First-principles data

| Formula | Space group | Case | Theory | Remark | Result |
|---|---|---|---|---|---|
| intermetallic LaYBi (100) | No. 129 | film 4.6 angstroms in thickness | HSE | - | density of states within about 0.2 eV of the Fermi level 1.038 states/eV per atom |
| RhAgTe4 | P2/m | (100) surface, 20.5 Å film | r2SCAN+SOC | - | density of states within about 0.2 eV of the Fermi level 0.306 states/eV per atom |
| PdAuAl4 | P4/mmm | (101) surface, 3.4 Å film | r2SCAN+D3(BJ)-ATM+SOC | doubtful | density of states within about 0.2 eV of the Fermi level 0.383 states/eV per atom |
| PtSe3TaTe | No. 8 | 2D sheet, number of layers: 1 | LDA | - | density of states within about 0.2 eV of the Fermi level 0.614 states/eV per atom |
| barium arsenide Ba2As | No. 225 | (110) slab, film 16.4 angstroms in thickness | r²SCAN | - | density of states within about 0.2 eV of the Fermi level 0.744 states/eV per atom |
| Al (001) | No. 213 | film 5.2 angstroms in thickness | GGA-PBEsol | - | density of states within about 0.2 eV of the Fermi level 0.459 states/eV per atom |
| PtNi2Ga | I-4m2 | (100) surface, 5.6 Å film | LDA | - | density of states within about 0.2 eV of the Fermi level 1.309 states/eV per atom |
| MoVTe4 | Cm | - | HISS+SOC | - | density of states within about 0.2 eV of the Fermi level 0.297 states/eV per atom |
| intermetallic Nb2Mo3 (110) | No. 123 | film 6.7 angstroms in thickness | HSE | - | density of states within about 0.2 eV of the Fermi level 0.883 states/eV per atom |
| intermetallic LaHf2Ir2 (100) | No. 139 | film 6.7 angstroms in thickness | GGA-PBEsol | - | density of states within about 0.2 eV of the Fermi level 1.022 states/eV per atom |
| FeF2 | Pbcn | (010) surface, 11.5 Å film | GGA-PBEsol | not the ground state | density of states within about 0.2 eV of the Fermi level 0.324 states/eV per atom; spin polarisation near the Fermi level -100 %; largest spin moment on one atom 3.546 μB |
| Zr2TiGa2 | P4/mbm | - | r2SCAN+D3(BJ)-ATM | - | density of states within about 0.2 eV of the Fermi level 0.452 states/eV per atom; spin polarisation near the Fermi level 19.65 %; largest spin moment on one atom 1.226 μB |
| hafnium tungsten titanium oxide Hf2WTiO8 | No. 35 | (100) slab, film 10.0 angstroms in thickness | GGA-PBEsol | - | density of states within about 0.2 eV of the Fermi level 0.252 states/eV per atom; spin polarisation near the Fermi level 71.46 %; largest spin moment on one atom 0.774 μB |
| chromium palladium phosphide CrPdP | - | film with its surfaces parallel to the (10-10) planes, about 11 Å thick, with manganese in place of the outermost chromium | GGA-PBEsol | - | density of states within about 0.2 eV of the Fermi level 0.494 states/eV per atom; spin polarisation near the Fermi level -2.32 %; largest spin moment on one atom 3.524 μB |
| HfZr2Cu | P4/mmm | (110) surface, 11.1 Å film | WC+SOC | - | density of states within about 0.2 eV of the Fermi level 1.310 states/eV per atom |
| NbPd4 | I4/m | (100) surface, 12.5 Å film | r²SCAN | - | density of states within about 0.2 eV of the Fermi level 0.597 states/eV per atom |